First-principles data

1. Zr2PS2 [R-3m], N substituting for S, 1 in 14: r2SCAN+D3(BJ) substitution energy 0.9 eV
2. hexagonal N2 Sc3 Zn1 [P6₃/mmc], In replacing Zn (InZn), 1/8 substitution: r2SCAN+SOC (remark: doubtful: it includes the strain energy of another functional's geometry) substitution energy -0.9 eV